Within harmonic transition-state theory on rev-vdW-DF2, AlH2(CH3)(ads) → AlH(CH3)(ads) + H(ads) on NiAl(110) with mixed Al/Ni termination (remark: this method missed its lab check on barriers) is found to have a log10 of the backward rate constant in s⁻¹ (300 °C, per site at unit coverages) of 10.4 and a log10 of the reaction probability per collision from the gas (300 °C) of 0.0.
Within rev-vdW-DF2, an ordered monolayer of the carboxylic acid C12H24O3 (R-COOH → RCOO* + H*, R = 11-hydroxyundecyl, H* on a surface anion) on bare monoclinic HfO2(-111) (remark: this kind of calculation missed its lab check) is found to have a packing density with the lowest energy per molecule (out of 2.29 and 4.58) of 2.29 molecules/nm².
the gas-phase dissociative ionization e⁻ + HMe-amd → CH3NC(CH3)NH + CH3⁺ + 2 e⁻ (parent molecule: N,N'-dimethylacetamidine) was studied in B2GP-PLYP-D3(BJ)//ωB97X-D3(BJ) (remark: this method's mean absolute error is over its lab check's limit), where its thermochemical threshold energy at 0 K equals 13.14 eV.
A Ga atom (bonded to 4 O; 3.12 Å from the defect) at interstitial H (charge -1; as H on metal; nearest metals Ga at 1.6 Å, In at 2.0 Å, Ga at 2.9 Å, Ga at 3.1 Å and Ga at 3.1 Å) in amorphous InGaZnO4 of low density (5.24 g/cm³) was studied in r²SCAN (remark: not checked against measurements; a learned potential made the glass; usually not the lowest form at this charge; without the cell's charged background, about 0.2 eV higher per unit of positive charge; with the core hole its sign may differ), where its initial-state Ga 1s binding-energy shift (relative to its element's mean in the defect-free film) equals -0.29 eV and its initial-state Ga 1s binding-energy shift (relative to the same atom without the defect) equals -0.34 eV.
The band of the Si-O stretch of O bonded to Hf and Si (one mode per cell) at the reacting site before the step O-H* + O-Hf(NEtMe)3* → (O)2Hf(NEtMe)2* + HNEtMe (earlier: Hf(NEtMe)4 binds at O-H and loses NEtMe as HNEtMe) on amorphous SiO2 surface model (OH coverage = 4.1 nm⁻²) (lateral cell size 1.5 nm²) was studied in r²SCAN+rVV10 (remark: such values missed their lab check in r2SCAN+rVV10; one small patch, and a learned potential made the glass), where its harmonic wavenumber equals 984 cm-1 and its harmonic wavenumber with D in place of H equals 994 cm-1.
Within ωB97M(2)//PBE0-D3(BJ), the gas-phase reaction Si(OMe)3(OSiMe3) → Si(OMe)3 + OSiMe3 (remark: not checked against measurements) is found to have a bond dissociation enthalpy at 298 K of 602.8 kJ/mol.
Within r²SCAN+rVV10, an inhibitor layer of N,N-dimethylaniline (bound by PhNMe2 → C8H10N* + ½ H2) on bare ruthenium(0001) (lateral cell area: 1.57 nm²) (remark: this method missed its lab check on layers' densities and losses) is found to have a saturation coverage (until sites run out or further molecules gain over 2.0 eV less than the first) of 1.9 molecules per nm².
Ag on Si's site in diamond cubic Si in Fd-3m (charge -1, spin 1, about C3v symmetry, nucleus: Si with 3 Si at 2.32 to 2.35 Å and 1 Ag at 2.46 Å, 2.46 Å from the atom with the most spin, mean of 3 alike) was studied in r²SCAN on HSE06 geometries (remark: the ground state is unsure; the isotropic part lacks core polarization), where its isotropic ²⁹Si hyperfine coupling a equals -77.3 MHz and its axial ²⁹Si hyperfine coupling b (A∥ = a + 2b) equals -16.4 MHz.